DFT results

r²SCAN predicts that the Ti-Rh-Pd compound Ti2RhPd (P4/mmm) has a largest local spin moment inside an integration sphere of 0.48 μB.
r²SCAN+U predicts that KCu3Cl6 (C2/m) has a largest local spin moment inside an integration sphere of 0.42 μB.
r²SCAN predicts that the Hf-Co-Zn compound HfCo6Zn5 (Cmmm) has a largest local spin moment inside an integration sphere of 1.46 μB and a ΔE (lowest non-altermagnetic order minus lowest altermagnetic order) of -26 meV per magnetic atom.
r²SCAN predicts that UAs2 (P4/nmm) has a largest local spin moment inside an integration sphere of 1.91 μB. Experimentally, UAs2 (P4/nmm) has an ordered moment of 1.6 μB (for U, 4.2 K).
r²SCAN gives the Cr-Ni-Zn compound CrNi4Zn3 (P4/mmm) a largest local spin moment inside an integration sphere of 2.68 μB.
r²SCAN predicts that the copper manganese platinum sulfide CuMnPtS4 (Imma) has a largest local spin moment inside an integration sphere of 3.66 μB, an avg. spin splitting (VBM − 1 eV to VBM) of 0.038 eV, a mean spin-splitting energy over the first 1 eV of the unoccupied bands of 0.056 eV and a ΔE (lowest non-altermagnetic order minus lowest altermagnetic order) of 20 meV per magnetic atom.
r²SCAN predicts that the rubidium lutetium copper sulfide RbLuCuS3 (Cmcm) has a largest local spin moment inside an integration sphere of 0.30 μB.
r²SCAN gives the plutonium tantalum nitride PuTaN3 (Pnma) a largest local spin moment inside an integration sphere of 3.60 μB and a ΔE (lowest non-altermagnetic order minus lowest altermagnetic order) of -4.3 meV per magnetic atom.
r²SCAN gives the zirconium manganese carbide Zr2Mn2C3 (C2/m) a largest local spin moment inside an integration sphere of 1.99 μB.
r²SCAN predicts that the calcium cobalt carbide Ca2CoC (I-42d) has a largest local spin moment inside an integration sphere of 1.07 μB.
r²SCAN gives AgP2O6 (Cmcm) a largest local spin moment inside an integration sphere of 0.48 μB.
r²SCAN predicts that the Zr-Co-Bi compound Zr5CoBi3 (P6_3/mcm) has a largest local spin moment inside an integration sphere of 1.26 μB and a ΔE (lowest non-altermagnetic order minus lowest altermagnetic order) of -15 meV per magnetic atom.
r²SCAN predicts that the zinc manganese tungsten nitride Zn2MnWN4 (I-42m) has a largest local spin moment inside an integration sphere of 3.84 μB.
r²SCAN gives the scandium manganese silicide ScMnSi (P-62m) a largest local spin moment inside an integration sphere of 3.39 μB.
r²SCAN+U predicts that the strontium copper ruthenium oxide Sr6CuRu2O12 (C2/m) has a largest local spin moment inside an integration sphere of 1.44 μB.
r²SCAN gives the vanadium iron silicide VFe11Si4 (R-3m) a largest local spin moment inside an integration sphere of 2.70 μB.
r²SCAN+rVV10 predicts that iron indium sulfide (I-42m) has a largest local spin moment inside an integration sphere of 3.27 μB.
r²SCAN predicts that the Hf-Co-In compound Hf5Co2In4 (Pbam) has a largest local spin moment inside an integration sphere of 1.03 μB, an avg. spin splitting (VBM − 1 eV to VBM) of 0.021 eV, a mean spin-splitting energy over the first 1 eV of the unoccupied bands of 0.022 eV and a ΔE (lowest non-altermagnetic order minus lowest altermagnetic order) of -0.3 meV per magnetic atom.
r²SCAN gives Mn6CN (R-3) a largest local spin moment inside an integration sphere of 3.13 μB.
r²SCAN+U predicts that NH4FeMo2O8 (Pnma) has a largest local spin moment inside an integration sphere of 4.03 μB and a ΔE (lowest non-altermagnetic order minus lowest altermagnetic order) of -1.0 meV per magnetic atom.
r²SCAN gives the gadolinium nickel germanide GdNiGe (Pnma) a largest local spin moment inside an integration sphere of 7.07 μB and a ΔE (lowest non-altermagnetic order minus lowest altermagnetic order) of -6.0 meV per magnetic atom.
r²SCAN+U gives the lithium calcium iron oxide LiCa3FeO6 (R-3c) a largest local spin moment inside an integration sphere of 2.67 μB, an avg. spin splitting (VBM − 1 eV to VBM) of 0.015 eV, a mean spin-splitting energy over the first 1 eV of the unoccupied bands of 0.008 eV and a ΔE (lowest non-altermagnetic order minus lowest altermagnetic order) of 3.2 meV per magnetic atom.
r²SCAN+rVV10 gives the platinum rhodium oxide Pt2RhO6 (C2/m) a largest local spin moment inside an integration sphere of 0.32 μB.
r²SCAN predicts that Ba2HTeO6 (P1) has a largest local spin moment inside an integration sphere of 0.46 μB.